| formula | system | functional | remark | ⁶⁹Ga quadrupolar coupling constant C<sub>Q</sub> [MHz] | site spin magnetisation (Voronoi-cell integration) [electrons] |
|---|---|---|---|---|---|
| GaN (gallium mononitride) | complex of a cadmium-for-gallium substitution and a nitrogen vacancy defect, charge +1, spin 1/2, about Cs symmetry, nucleus: Ga with 4 N at 1.93 to 1.98 Å, 5.45 Å from the atom with the most spin, mean of 2 alike | PBEsol on HSE06 geometries | this charge is never the stable one | 10.4 | 0.004 |